| compound | symmetry | system | method | remark | result |
|---|---|---|---|---|---|
| MgAgSb | P6_3mc, No. 186 | - | DFT (PBEsol) | - | formation energy -0.21 eV per atom |
| ZrWSe2Te2 | P-6m2, No. 187 | - | r2SCAN+rVV10 | - | density of states within about 0.2 eV of the Fermi level 0.639 states/eV per atom |
| TiNbAl6 | C2/m, No. 12 | - | DFT (r2SCAN) | - | volume 15.7 Å³ per atom |
| CuIn | P6_3/mmc, No. 194 | +3% uniaxial strain along [1-100] | r2SCAN+D3(BJ) | - | density of states within about 0.2 eV of the Fermi level 0.404 states/eV per atom; mean Fermi velocity 10.85 10⁵ m/s; energy relative to the unstrained cell 1.845 meV/atom; uniaxial stress, positive in tension 0.883 GPa |
| Na2Be2SbAs | P-3m1, No. 164 | 2 + 2 superlattice | DFT (r2SCAN) | - | formation energy -0.38 eV per atom |
| K5CuO4 | C2/m | - | r2SCAN-L | - | formation energy -1.08 eV per atom |
| Na3Sr3Zn3Bi2As | Imm2, No. 44 | - | DFT (PBEsol) | - | bulk modulus 30 GPa |
| Li2LaBiSe4 | P2/m, No. 10 | - | DFT (PBEsol) | - | mean electronic relative permittivity 9.404; long-wavelength refractive index (mean over directions) 3.067 |
| Zr3GeO8 | I-42m, No. 121 | +1.5% shear strain between [001] and [110] | HISS | - | computed smallest direct gap 6.847 eV |
| LiIn2SbTe2 | I-4m2 | +1.5% biaxial strain in the (110) plane | TM | - | energy relative to the unstrained cell 1.240 meV/atom; mean in-plane stress, positive in tension 0.505 GPa |
| GaBAsSb | Cc, No. 9 | - | DFT-LDA | - | lowest optical phonon at the zone centre (negative if imaginary) 86.81 cm⁻¹ |
| Sr2Na2AsPO8 | Amm2 | - | M11-L | doubtful | hole mass (harmonic mean over directions) 3.678 m_e |